oxygen vacancy near the interface between Al₂O₃ and As-terminated GaAs(001), 4.7 Å into the amorphous Al2O3 from interface 1, the upper As-terminated (001) face of GaAs against Al2O3, at a site bonded to 2 Al; HSE06 (remark: one site in one model; one charge is only metastable; this method missed its lab check; includes rebonding); vertical level above valence band of GaAs (charge +1 to 0) 1.22 eV; relaxation energy after the vertical transition (charge +1 to 0) 2.24 eV; mass-weighted displacement ΔQ between the charge states (+1/0) 17.0 amu^½ Å